Simulation summary

- cyclo[C(CH2CH3)CH2CH2CH2CH2] adsorbed on Rh(211): rev-vdW-DF2 (remark: this method missed its lab check) formation energy w.r.t. CH4(g) + H2(g) 3.98 eV